Calculated properties

W (space group #223), C trapped at a vacancy, the lowest of the inequivalent W sites, C next to 6 W / DFT (r2SCAN) / shortest C-W interatomic distance: 2.19 Å / off-center displacement of C from the vacancy at the nearest ideal W site: 1.20 Å